{"formula": "ScBi2FeO6", "sg": "R3", "xc": "PET-OMat-S (machine-learned potential)", "remark": "not the ground state; without LO-TO splitting", "highest-frequency Γ mode without LO–TO splitting [cm-1]": 632}
{"formula": "GaTe", "case": "sheet, +1.5% biaxial strain in its plane", "xc": "SevenNet-l3i5+D3(BJ) (machine-learned potential)", "remark": "without LO-TO splitting", "highest-frequency Γ mode without LO–TO splitting [cm-1]": 256}
{"formula": "rhombohedral AgPd3Sn", "sg": "R3m", "xc": "GGA-PBE", "remark": "without LO-TO splitting", "highest-frequency Γ mode without LO–TO splitting [cm-1]": 193}
{"formula": "HfWN2", "sg": "Imm2", "xc": "PET-OMat-S (machine-learned potential)", "remark": "without LO-TO splitting", "highest-frequency Γ mode without LO–TO splitting [cm-1]": 551}
{"formula": "Zr7NbC4", "sg": "R3m", "xc": "SevenNet-l3i5 (machine-learned potential)", "remark": "without LO-TO splitting", "highest-frequency Γ mode without LO–TO splitting [cm-1]": 601}
{"formula": "cubic Al2NiW", "sg": "Fm-3m", "xc": "GGA-PBE", "remark": "without LO-TO splitting", "highest-frequency Γ mode without LO–TO splitting [cm-1]": 299}
{"formula": "Pb3S2Se", "sg": "P-3m1", "case": "+1.5% uniaxial strain along [0001]", "xc": "SevenNet-0 (machine-learned potential)", "remark": "without LO-TO splitting", "highest-frequency Γ mode without LO–TO splitting [cm-1]": 220}
{"formula": "hexagonal CNa2SV", "sg": "P-6m2", "xc": "PET-OMat-S (machine-learned potential)", "remark": "without LO-TO splitting", "highest-frequency Γ mode without LO–TO splitting [cm-1]": 613}
{"formula": "tetragonal PbTe2Zn", "sg": "P-4m2", "xc": "LDA", "remark": "without LO-TO splitting", "highest-frequency Γ mode without LO–TO splitting [cm-1]": 167}
{"formula": "trigonal AlGaN2", "sg": "P3m1", "xc": "LDA", "remark": "without LO-TO splitting", "highest-frequency Γ mode without LO–TO splitting [cm-1]": 721}
{"formula": "alpha-magnesium bismuthide", "sg": "P-3m1", "xc": "r²SCAN", "remark": "without LO-TO splitting", "highest-frequency Γ mode without LO–TO splitting [cm-1]": 240}
{"formula": "hexagonal Ti7V", "sg": "P-6m2", "xc": "MACE-MPA-0 (machine-learned potential)", "remark": "without LO-TO splitting", "highest-frequency Γ mode without LO–TO splitting [cm-1]": 172}
{"formula": "MnZnSn2O6", "sg": "R3", "xc": "PET-OMat-S (machine-learned potential)", "remark": "without LO-TO splitting", "highest-frequency Γ mode without LO–TO splitting [cm-1]": 578}
{"formula": "orthorhombic CoFeMnNi9", "sg": "Amm2", "xc": "PET-OMat-S (machine-learned potential)", "remark": "without LO-TO splitting", "highest-frequency Γ mode without LO–TO splitting [cm-1]": 284}
{"formula": "tetragonal N4PbSi2", "sg": "I-42d", "xc": "r²SCAN", "remark": "without LO-TO splitting", "highest-frequency Γ mode without LO–TO splitting [cm-1]": 927}
{"formula": "monoclinic Al4As2PSb", "sg": "Pm", "case": "+1.5% strain applied along the [001] axis", "xc": "r²SCAN", "remark": "without LO-TO splitting", "highest-frequency Γ mode without LO–TO splitting [cm-1]": 401}
{"formula": "GaS", "case": "sheet", "xc": "PBE+D3(BJ)", "remark": "without LO-TO splitting", "highest-frequency Γ mode without LO–TO splitting [cm-1]": 358}
{"formula": "alpha-CTa2", "sg": "P-3m1", "xc": "GGA-PBE", "remark": "without LO-TO splitting", "highest-frequency Γ mode without LO–TO splitting [cm-1]": 646}
{"formula": "CoCu", "sg": "P-6m2", "xc": "PET-OMat-S (machine-learned potential)", "remark": "without LO-TO splitting", "highest-frequency Γ mode without LO–TO splitting [cm-1]": 262}
{"formula": "tantalum disulfide (TaS2)", "case": "2D sheet, biaxial strain ε∥ = -2.4%", "xc": "GGA-PBEsol", "remark": "without LO-TO splitting", "highest-frequency Γ mode without LO–TO splitting [cm-1]": 401}
{"formula": "tetragonal Al2TiW", "sg": "P4/mmm", "xc": "EAM (force field)", "remark": "without LO-TO splitting", "highest-frequency Γ mode without LO–TO splitting [cm-1]": 276}
{"formula": "rhombohedral GaInN2", "sg": "R-3m", "xc": "PET-OMat-S (machine-learned potential)", "remark": "without LO-TO splitting", "highest-frequency Γ mode without LO–TO splitting [cm-1]": 530}
{"formula": "tetragonal BInN2", "sg": "P-4m2", "case": "+0.5% strain applied along the [110] axis", "xc": "GGA-PBE", "remark": "without LO-TO splitting", "highest-frequency Γ mode without LO–TO splitting [cm-1]": 863}
{"formula": "ZrMoN2", "sg": "R-3m", "xc": "PET-OMat-S (machine-learned potential)", "remark": "without LO-TO splitting", "highest-frequency Γ mode without LO–TO splitting [cm-1]": 550}